Simulation summary

[HISS] BaSrCdPBi (space group Cmc2_1, No. 36): theoretical minimum vertical band gap = 0.792 eV